Simulation summary

Crystal; Space group; Theory; Lattice constant a [Å]; Lattice constant c [Å]; Density [g/cm³]; Mean distance to the nearest neighbour [Å]
Mn₃AgN; P4̄m2; DFT (PBEsol); 3.904; 3.786; 8.248; 2.073